formula & symmetry & system & functional & work function [eV] \\
\hline
InAu2Y3 & P4/mmm, tetragonal & (100) surface plane, outermost layer 3 Y, subsurface Au2In & r²SCAN & 3.28 \\
Ir3Ge7 & Im-3m, cubic & (110) surface plane, outermost layer IrGe, subsurface Ge & r²SCAN & 4.74 \\
InPd2Hf2Sb & I-42d, tetragonal & (001) surface plane, outermost layer 2 Pd, subsurface Hf2InSb & r²SCAN & 3.86 \\
AlNi2ScY & Imm2, orthorhombic & (101) surface plane, outermost layer half a plane of Al, subsurface Y & r²SCAN & 3.17 \\
Zr5Te8 & C2/m, monoclinic & (001) surface plane, outermost layer 2 Te, subsurface Zr & r2SCAN+rVV10 & 4.32 \\
Nb2Cr4Si5 & Ibam & (010) surface, ending in Si over CrSi & r²SCAN & 4.75 \\
TaRuPd2 & P4/mmm & (001) surface, ending in 2 Pd over TaRu & r²SCAN & 4.23 \\
L12 AlFe3 & Pm-3m, cubic & (100) surface plane, outermost layer 2 Fe, subsurface FeAl & r²SCAN & 4.61 \\
Al2CoSi2 & C2/m, monoclinic & (100) surface plane, outermost layer 2 Al, subsurface Si & r²SCAN & 4.45 \\
ZrB12 & Fm-3m, cubic & (110) surface plane, outermost layer 5 B, subsurface 5 B & r²SCAN & 5.15 \\
Zn3Sb2 & C2/m, monoclinic & (100) surface plane, outermost layer Zn, subsurface ZnSb & r2SCAN+rVV10 & 3.84 \\
Al13Fe3 & R3c, rhombohedral & (02-21) surface plane, outermost layer Al, subsurface Fe & r²SCAN & 4.36 \\